Compound & Space group & Method & Remark & Magnetic moment [μ_B/atom] \\
\hline
PrNdW2N6 & R3 & r2SCANh & 4f moments left out & 0.00 \\